DFT results

DFT (r2SCAN) predicts that Ni substituting for Si at the coincidence interface of Si-terminated NiSi2(111) with Ti-terminated TiN(111) (most stable site, antisite density one per 0.88 nm², cells matched 7:12 at the surfaces, in-plane twist 10.9°, TiN strains -2.8% and -2.8%) (remark: an idealized interface, with no sites tried inside the TiN) has a distance from the Ni antisite atom to the nearest Si atom of 2.45 Å, a minimum Ni-Ni interatomic distance measured from the antisite atom of 2.50 Å, a Bader charge of the antisite Ni atom of -0.15 e and a V_Voronoi of the Ni antisite atom of 12.9 Å3. DFT (r2SCAN) predicts that Ni-for-Si substitution at the Σ5 (210)[001] STGB of fluorite NiSi₂ (ground-state site, a single antisite atom per 1.30 nm²) has a distance from the Ni antisite atom to the nearest Si atom of 2.34 Å, a minimum Ni-Ni interatomic distance measured from the antisite atom of 2.47 Å, a Bader charge of the antisite Ni atom of -0.24 e and a V_Voronoi of the Ni antisite atom of 13.3 Å3.